DFT results

HSE06 hybrid DFT gives CaGa2O4 in P21 a theoretical lowest direct band-gap energy E_dir of 4.803 eV, a G_VRH of 40.08 GPa, a VRH Young's modulus of 100.7 GPa, a Poisson's ratio from the Hill-averaged bulk and shear moduli of 0.256, a vL (polycrystal) of 5.399 km/s and an isotropic aggregate VS of 3.092 km/s.
HSE12s+SOC gives CuZr2As4 in P-4m2 a volume per atom of 18.5 Å³/atom.
DFT (PBEsol) predicts that CuKTe in P63/mmc has a theoretical lowest direct band-gap energy E_dir of 0.661 eV.
r2SCAN meta-GGA gives AgCu7P4 in P-43m a DOS near EF (about ±0.4 eV) of 0.396 states/eV per atom, a Γ-point frequency of the computational cell's topmost phonon branch of 358.9 cm^-1 and an excess enthalpy over a mechanical mixture of Fm-3m Cu2P and Fm-3m Ag2P of 33.47 meV atom⁻¹.
HSE06 hybrid DFT gives ZnPbMg2Se4 in I-42m (in the Mg2HgZnSe4 lattice) a theoretical band gap Eg of 1.86 eV.
optB88-vdW predicts that In3AlN4 in P-43m (+1% biaxial strain in the (001) plane) has a theoretical lowest direct band-gap energy E_dir of 0.494 eV.
r2SCAN meta-GGA gives RhKSe2 in P-3m1 a harmonic average of the effective mass of holes over crystal directions of 1.422 m_0.
r2SCAN meta-GGA gives GeC in R3m (on the lattice of SiC) a total (electronic + ionic) dielectric constant of 9.5.